Calculated properties

rev-vdW-DF2 gives one Pd atom filling a single Sc vacancy 4.9 Å beneath the Al/Sc-terminated (111) facet of Al$_{3}$Sc a height of Pd above the clean surface's top atoms of -4.53 Å, a displacement of Pd from the lattice site of 0.62 Å, a distance from Pd to the nearest Al of 2.54 Å, a Bader charge of Pd of -1.93 e and a largest displacement of a host atom of 0.12 Å.